Simulation summary

SrWO4 in I41/a, on the lattice of BaWO4 by DD-r²SCANH+SOC => calculated minimum direct band gap 7.839 eV
cadmium beryllium telluride Cd4BeTe5 in R3m, [0001] axis strained uniaxially by +1% by HSE => calculated minimum direct band gap 1.684 eV
Li2MgGeTe4 in I-4, under biaxial strain of -1% in the (001) plane by r²SCAN => calculated minimum direct band gap 1.652 eV
Ca4NPTe in Cmcm, with the lattice vectors of Ca4NAsTe by r²SCAN => calculated minimum direct band gap 1.388 eV
ScAlN2 in P-4m2 by GW (G₀W₀@HSE06) => calculated minimum direct band gap 4.733 eV
RbMgSbBr6 in P312 by GGA-PBEsol => calculated minimum direct band gap 3.020 eV
KNa2TlBrCl3 in Pm, under biaxial strain of +3% in the (001) plane by r²SCAN => calculated minimum direct band gap 4.261 eV
Ba2CuO2F in R-3m, +2% biaxial strain in the (0001) plane, other dimensions held by HSE => calculated minimum direct band gap 3.793 eV